DFT results

## BaGe2 (Pnma), at 300 K
r²SCAN results
median free path (heat carriers): 19 nm
median speed (heat carriers): 1.7 km/s
median lifetime (heat carriers): 11 ps